{"compound": "MoMn2Ga (110) surface", "space_group": "P4/mmm", "system": "film thickness 6.3 Å", "method": "PBEsol", "remark": "doubtful", "magnetic moment [μB/atom]": 0.68}
{"compound": "TiMo3C2N2", "space_group": "P3m1", "system": "substitutional silicon impurity at the carbon site (Si_C) (next to 3 Mo and 3 Ti), 1 of 8 replaced", "method": "r2SCAN", "substitution energy [eV]": 2.64}
{"compound": "In2Al5GaSe4S4", "space_group": "Cm", "method": "HSE06+D3", "volume [Å³ per atom]": 24.7}
{"compound": "La2Ag4ZnAl3", "space_group": "C222", "system": "neutral lanthanum-on-aluminum antisite (La_Al) (5-fold site), 30-atom host supercell", "method": "vdW-DF2", "electronic density of states near the Fermi level (within about 0.4 eV) [states/eV per atom]": 0.638}
{"compound": "Sc2Ni4GaGe3", "space_group": "P-4m2", "system": "Zn substituting for Ge (4-fold site), 1 in 12", "method": "HSE06", "electronic density of states near the Fermi level (within about 0.4 eV) [states/eV per atom]": 0.487}
{"compound": "FrCuAs (010) surface", "space_group": "C2/m", "system": "film thickness 8.3 Å", "method": "r2SCAN+D3(BJ)-ATM+SOC", "electronic density of states near the Fermi level (within about 0.2 eV) [states/eV per atom]": 0.950}
{"compound": "CsRbZn2P2", "space_group": "P-3m1", "method": "PBEsol", "lowest optical phonon frequency at Γ (imaginary shown as negative) [cm^-1]": 47.36}
{"compound": "In6TeS2Se3", "space_group": "Cm", "system": "sheet, 2 layers", "method": "r2SCAN+D3(BJ)", "cleavage energy Ecl [J/m²]": 0.27}
{"compound": "Zr3Co2Cu3", "space_group": "P31m", "method": "r2SCAN", "electronic density of states near the Fermi level (within about 0.4 eV) [states/eV per atom]": 0.781}
{"compound": "CrCoP", "space_group": "Pnma", "system": "(001) surface, 9.9 Å film", "method": "PBEsol", "magnetic moment [μB/atom]": 0.60}
{"compound": "Ta2V3Mo", "space_group": "R-3m", "method": "r2SCAN+rVV10", "remark": "doubtful: the average over energy may be far from the value at the Fermi level itself, and can even change the other way", "electronic density of states near the Fermi level (within about 0.4 eV) [states/eV per atom]": 0.666}
{"compound": "Ca2Au3InAl4", "space_group": "P-4m2", "system": "neutral indium self-interstitial (In_i), 30-atom host supercell", "method": "HSE06", "electronic density of states near the Fermi level (within about 0.4 eV) [states/eV per atom]": 0.312}
{"compound": "double perovskite La2ZnPtO6", "system": "substitutional selenium impurity at the oxygen site (Se_O) (site 3 of 3), 1 of 24 replaced", "method": "HSE06", "unit cell dimension a [Å]": 5.610, "cell parameter along the b axis [Å]": 5.830, "c-axis lattice parameter [Å]": 9.733, "⟨dNN⟩ (dopant site, 2-fold coordination) [Å]": 2.320, "relative change in volume per atom [%]": 4.111}
{"compound": "NbWRu2Co4", "space_group": "P4mm", "method": "PBEsol", "electronic density of states near the Fermi level (within about 0.4 eV) [states/eV per atom]": 0.932}
{"compound": "Mn2TiSe4", "space_group": "Cm", "method": "r2SCAN", "unit cell dimension a [Å]": 13.80, "cell parameter along the b axis [Å]": 3.700, "c-axis lattice parameter [Å]": 6.590, "crystallographic density Dx [g/cm3]": 5.253, "mean distance to the closest neighbouring atom [Å]": 2.589, "∠(a, c) of the conventional cell [deg]": 117.1}
{"compound": "Y2PdAs2", "space_group": "P63mc", "system": "substitutional platinum impurity at the palladium site (Pt_Pd), 1 of 8 replaced", "method": "r2SCAN", "substitution energy [eV]": -0.17}
{"compound": "Cd4HgZnS6", "space_group": "P3m1", "system": "neutral S vacancy (site 1 of 6), 36-atom cell, from the pure elements", "method": "r2SCAN", "defect formation energy [eV]": 3.15}
{"compound": "SrLaIn", "space_group": "P63/mmc", "method": "PBEsol", "bulk modulus B0 [GPa]": 36}
{"compound": "Sb4STe5", "system": "ultrathin sheet", "method": "HISS", "calculated widest gap in the density of states around EF [eV]": 1.191, "calculated highest occupied to lowest unoccupied eigenvalue gap [eV]": 1.191}
{"compound": "Ni3InAl2", "system": "(110) thin film, with a thickness of about 8 Å, orientation given in the ordered crystal's own axes", "method": "r2SCAN", "WF [eV]": 4.67}
{"compound": "TiV3", "space_group": "Cmcm", "method": "HSEsol", "calculated bandgap energy [eV]": 0.00}
{"compound": "Zn6S5Se (10-10) surface", "space_group": "P31m", "system": "film thickness 11.4 Å", "method": "HSE06", "γ_surf [J/m²]": 0.41}
{"compound": "MgScCu2", "space_group": "Fm-3m", "system": "substitutional tin impurity at the magnesium site (Sn_Mg), 1 of 8 replaced", "method": "r2SCAN", "electronic density of states near the Fermi level (within about 0.4 eV) [states/eV per atom]": 0.535}
{"compound": "LiAgPb2Te2F2", "space_group": "P-4m2", "method": "HSE06", "volume [Å³ per atom]": 22.4}